DFT results

Task: estimate the ωB97X-D3(BJ) result for the gas-phase reaction TaHBr4 + H2 → TaH2Br3 + HBr.
Answer: length of the reacting Ta–Br bond in the first reactant 2.41 Å, Mayer bond order of the reacting Ta-Br bond in the first reactant 1.21, q_Hirshfeld(Ta) in the first reactant 0.47 e, H-H bond length (reacting bond, second reactant) 0.76 Å and order of the reacting hydrogen-hydrogen bond in the second reactant from Mayer analysis 1.00

Task: estimate the ωB97X-D3(BJ) result for the gas-phase reaction TaBr4Cl + HCl → TaBr3Cl2 + HBr.
Answer: length of the reacting Ta–Br bond in the first reactant 2.41 Å, Mayer bond order of the reacting Ta-Br bond in the first reactant 1.23, q_Hirshfeld(Ta) in the first reactant 0.50 e, d(H–Cl) of the reacting bond in the second reactant 1.28 Å and Mayer bond order of the reacting H-Cl bond in the second reactant 0.99